MnPO4 (space group C2/c, monoclinic) by r2SCAN+U -> effective mass of holes at 18° to the ab-plane normal 10 m₀, b-axis hole effective mass 17 m₀, hole effective mass at 18 degrees from the crystallographic a direction 26 m₀
C16H26Co2O4P2 (space group P-1) by r2SCAN+rVV10 -> hole effective mass at 2 degrees from the crystallographic a direction 16 m₀, effective mass of holes at 3° to the ac-plane normal 38 m₀
Gd3MnGaS7 (space group P6_3, hexagonal) by DFT (r2SCAN) -> mh (∥ ab) 6.8 m₀, hole effective mass along c 3.0 m₀
Ba3Ga2Se6 (space group C2/c, monoclinic) by r2SCAN+rVV10 -> hole effective mass along c 0.47 m₀, b-axis hole effective mass 1.8 m₀, effective hole mass mh along the reciprocal axis a* 2.4 m₀
RbK2GeF8 (space group P2/m, monoclinic) by DFT (r2SCAN) -> mh* (∥ a) 44 m₀
C12H13N5O5 (space group P2_1, monoclinic) by r2SCAN+rVV10 -> hole mass 2° off the c-axis 4.9 m₀, b-axis hole effective mass 17 m₀
C6H4Cl2 (space group P2_1/c, monoclinic) by r2SCAN+rVV10 -> hole effective mass along a direction 23° from [101] 3.4 m₀, b-axis hole effective mass 8.9 m₀, hole effective mass at 29 degrees from the crystallographic a direction 16 m₀
C7H24NNaO5S2 (space group P-1, triclinic) by r2SCAN+rVV10 -> hole effective mass mh* at 6° from [010] 16 m₀
BiMgO(PO4) (space group P21/c) by DFT (r2SCAN) -> b-axis hole effective mass 2.1 m₀, hole effective mass at 19 degrees from the crystallographic a direction 3.9 m₀, effective mass of holes at 19° to the ab-plane normal 7.0 m₀
ordered VOI0.5Br0.5 (space group Pmm2, orthorhombic) by r2SCAN+U+rVV10 -> b-axis hole effective mass 0.36 m₀, mh* (∥ a) 0.93 m₀
Li7FeO5F (space group P1, triclinic) by r2SCAN+U -> hole effective mass mh* at 3° from the (100) normal 4.4 m₀, hole effective mass mh* at 4° from [010] 6.4 m₀, effective mass of holes at 3° to the ab-plane normal 40 m₀
Na3Gd2(BO3)3 (space group Amm2, orthorhombic) by DFT (r2SCAN) -> mh* (∥ a) 1.4 m₀, hole effective mass along c 3.9 m₀, b-axis hole effective mass 7.3 m₀
CsK2B4PO10 (space group P-1) by DFT (r2SCAN) -> hole effective mass mh* at 9° from the (100) normal 17 m₀
CsAg2InBr6 (space group R3, rhombohedral) by r2SCAN+rVV10 -> mh (∥ ab) 2.5 m₀, hole effective mass along c 0.97 m₀
Ac2RuO5 (space group I4/m, tetragonal) by DFT (r2SCAN) -> mh (∥ ab) 8.0 m₀, hole effective mass along c 12 m₀
Rb2SiTe2S (space group P-1, triclinic) by r2SCAN+rVV10 -> hole effective mass at 18 degrees from the crystallographic a direction 1.1 m₀, effective mass of holes at 8° to the ac-plane normal 3.0 m₀, effective mass of holes at 17° to the ab-plane normal 3.5 m₀
C17H11CoN3O4 (space group Pc, monoclinic) by r2SCAN+rVV10 -> hole effective mass mh* at 19° from the (100) normal 35 m₀
BeZnSn2As4 (space group I-4, tetragonal) by DFT (r2SCAN) -> mh (∥ ab) 0.30 m₀, hole effective mass along c 0.37 m₀
AuSbO4 (space group Cc, monoclinic) by DFT (r2SCAN) -> hole effective mass mh* at 10° from the (100) normal 1.1 m₀, b-axis hole effective mass 4.1 m₀, hole mass 10° off the c-axis 5.0 m₀
Li4PrEr3Te8 (space group R-3m) by r2SCAN+rVV10 -> mh (∥ ab) 1.1 m₀, hole effective mass along c 0.30 m₀
Li2FeWO6 (space group P1, triclinic) by r2SCAN+U -> effective mass of holes at 13° to the ac-plane normal 1.3 m₀, hole effective mass at 9 degrees from the crystallographic a direction 4.2 m₀, hole mass 9° off the c-axis 7.0 m₀
MnSn2Se3 (space group Pnma, orthorhombic) by r2SCAN+rVV10 -> b-axis hole effective mass 0.17 m₀, mh* (∥ a) 0.18 m₀, hole effective mass along c 3.3 m₀
ordered NaNbSe1.5S0.5 (space group P3m1, trigonal) by DFT (r2SCAN) -> mh (∥ ab) 0.83 m₀, hole effective mass along c 0.57 m₀
Ra2AsBr (space group R-3m, rhombohedral) by r2SCAN+rVV10 -> mh (∥ ab) 4.2 m₀, hole effective mass along c 14 m₀